Simulation summary

[harmonic transition-state theory on optB88-vdW//rev-vdW-DF2] elementary step Ir(CH2CHCH2)* + * → Ir* + CH2CHCH2* on Ir(100) (remark: the same calculation in rev-vdW-DF2 missed its lab check on barriers; an earlier saddle may be higher): log10 of the forward rate constant in s⁻¹ (200 °C) = 7.7, log10 of the forward rate constant in s⁻¹ (300 °C) = 8.6, log10 of the forward rate constant in s⁻¹ (400 °C) = 9.2, log10 of the backward rate constant in s⁻¹ (300 °C, per site at unit coverages) = 8.4
[r²SCAN+rVV10] Ge/Ti co-doped tetragonal ZrO2 (P42/nmc) with 6.25% Ge and 6.25% Ti on the cation sites, fully relaxed, single Zr28Ge2Ti2O64 SQS (remark: this method missed its lab check; the polar phase is strongly distorted): energy relative to the polar Pca21 phase = -18.5 meV per formula unit
[HSE06] H interstitial in amorphous In-Si-O (In:Si = 5:1), N = 155 atoms, sample 2, EF − E_CBM = 0, with respect to ½H2 (remark: a learned potential made the glass; not checked against measurements; includes a lasting rearrangement of the glass): formation energy at the most stable site (charge -1, as a hydroxyl beside two trapped electrons) = -0.41 eV
[HSE06-D3(BJ)//r²SCAN+rVV10] hydroxylated m-HfO2(001) with 7.6 bridging OH per nm², reaction O-Zr(NMe2)3* + H2O → O-Zr(NMe2)2(OH)* + HNMe2 (co-reactant's ligand exchange; following O-H* + Zr(NMe2)4 → O-Zr(NMe2)3* + HNMe2; the grafted Zr is bonded to two O and one OH of the surface), calculated in a cell of 1.06 square nanometers (remark: not checked against measurements): adsorption energy before reaction (negative if bound) = -0.92 eV, reaction energy (from the separated reactants to the separated products) = -0.40 eV, reaction energy (from the separated reactants to the separated products, at the best site found) = -0.92 eV, reaction energy (from the separated reactants to the adsorbed products, before desorption) = -1.41 eV, desorption energy of the gaseous product = 1.01 eV
[PBEsol ΔSCF on r²SCAN+rVV10 geometries] Co(0001) (clean surface), C atom (bonded to H, 2 C and Pt, and to Co of the surface; one of 2 alike) of intact adsorbed Pt(MeCp)Me3, adsorbed at an areal density of 1.19/nm² (remark: not checked against measurements; at best metastable, as a reacted form is lower): core-level C 1s binding-energy shift (relative to C bonded to H, 2 C and Pt in gaseous Pt(MeCp)Me3, a mean over 2 such atoms, after adding the adsorbate-free surface's work function) = -0.55 eV
[r²SCAN+rVV10] (001)-oriented polar orthorhombic Hf0.5Zr0.5O2 film (space group Pca2_1) between two short-circuited TiC(110) electrodes, 8 cation planes thick, ordered alloy, rock-salt TiC strained to fit the film, single domain, polarization counted from cubic fluorite, at the interface that the polarization points toward (remark: not checked against measurements; an electrode reconstructed; an interface reacted; the film reconstructed here): areal density of contacts from the film's Zr to the electrode's Ti = 13.9 per nm², shortest length of contacts from the film's Zr to the electrode's Ti = 3.00 Å, mean length of contacts from the film's Zr to the electrode's Ti = 3.25 Å
[HSE06 ΔSCF on r²SCAN+rVV10 geometries] clean InP(110) slab, N atom (bonded to 2 C and Hf; one of 2 alike) of intact adsorbed HfCp(NMe2)3, adsorbed at an areal density of 0.68/nm² (remark: not checked against measurements): core-level N 1s binding-energy shift (relative to N bonded to 2 C and Hf in gaseous HfCp(NMe2)3, a mean over 3 such atoms) = 0.43 eV
[ωB97X-D3(BJ)] gas-phase ligand exchange Cu(P(CH3)3)(acac) + SiH2Cl2 → Cu(P(CH3)3)Cl + SiH2ClOC(CH3)(CHC(CH3)(O)), acac: acetylacetonate: reaction entropy at 298 K and 1 bar = -8.8 J/(mol K), zero-point contribution to the reaction enthalpy = 4.5 kJ/mol